{"formula": "amorphous In43Ga40Zn17 oxide", "xc": "r2SCAN+rVV10", "remark": "a learned potential made the glass", "density [g/cm³]": 6.047, "elastic modulus [GPa]": 103.596, "average coordination number of the cations": 4.907, "average bond length d_avg [Å]": 2.031, "formation energy per atom [eV per atom]": -1.835}
{"formula": "non-crystalline SiO2–Y2O3–Al2O3 (85.7 mol% SiO2, 10.9 mol% Y2O3, 3.4 mol% Al2O3)", "xc": "a learned potential", "density [g/cm³]": 2.754, "atom density [atoms/nm³]": 68.575, "average coordination number of the cations": 4.423}
{"formula": "a-Co70Hf18Al12", "xc": "r2SCAN", "remark": "a learned potential made the glass", "density [g/cm³]": 9.80}
{"formula": "non-crystalline Si0.56Al0.29B0.15O0.71N0.71", "xc": "r2SCAN+rVV10", "remark": "a learned potential made the glass", "density [g/cm³]": 2.801, "elastic modulus [GPa]": 158.870, "average coordination number of the cations": 3.932, "average bond length d_avg [Å]": 1.712, "formation energy per atom [eV per atom]": -1.964}